First-principles data

| Formula | Space group | System | Functional | Largest lasting moment of a d shell in the paramagnet [μB] | Largest instantaneous moment of a d shell [μB] |
|---|---|---|---|---|---|
| VSi2 (vanadium disilicide) | I4/mmm | Pb substitutional on Si, substituted fraction x = 1/18 | PBEsol+DMFT | 0.160 | 1.850 |